{"compound": "NH* → H* + N* on Ru(10-15)", "method": "RPBE//rev-vdW-DF2", "remark": "not checked against measurements", "reaction energy (each species adsorbed separately) [eV]": -0.24}
{"compound": "bond scission of adsorbed CH2CH(CH2)O that gives CH2CHCH2* and O* on molybdenum (111)", "method": "rev-vdW-DF2", "remark": "not checked against measurements", "reaction energy (each species adsorbed separately) [eV]": -1.24}